- interstitial H at the (100) twin boundary in monoclinic HfO2, charge +1, one solute atom per 1.10 nm²: DFT-HSE06 (remark: not checked against measurements; no finite-size charge correction) energy of the solute at its most stable segregation site minus that at an interstitial site in bulk HfO₂ -0.03 eV